First-principles data

Formula	Symmetry	Theory	Result
tetragonal MnCuAu5	P4/mmm	DFT-r2SCAN	volume 17.1 Å³/atom
monoclinic KAg2Sb2	C2/m	r2SCAN+rVV10	field gradient Vzz (Sb) 21.4 ×10²¹ V/m²; field gradient's asymmetry (Sb) 0.18; quadrupole coupling size (Sb) 282 MHz; highest NQR line (Sb) 83.9 MHz